Calculated properties

Formula, Symmetry, Functional, Remark, Energy relative to the composition-weighted average of MgBeAsH and ZnBeAsH in their P3m1 forms [meV atom⁻¹]
rhombohedral Be₃ZnMg₂As₃H₃, R3, SOGGA, doubtful: the cell and its end members may not have kept one structure, 13.49